cubic SiC2N4(100) (distorted by relaxation)/cubic RuAl(100) junction
functional: r²SCAN+rVV10
remark: this method missed its lab check
electronic permittivity of the film's bulk crystal along the normal: 2.49

cubic SiC2N4(100) (distorted by relaxation)/cubic Fe(100) junction
functional: r²SCAN+rVV10
remark: this method missed its lab check
electronic permittivity of the film's bulk crystal along the normal: 2.49

cubic SrTiO3(110) (distorted by relaxation)/rutile IrO2(100) junction
functional: r²SCAN+rVV10
remark: this method missed its lab check
electronic permittivity of the film's bulk crystal along the normal: 5.65

cubic SrTiO3(100)/hexagonal WN(10-10) junction
functional: r²SCAN+rVV10
remark: this method missed its lab check
electronic permittivity of the film's bulk crystal along the normal: 5.65

P4mm BaTiO3(210), distorted by relaxation, on P63/mmc Ru(10-10)
functional: r²SCAN+rVV10
remark: this method missed its lab check
electronic permittivity of the film's bulk crystal along the normal: 5.81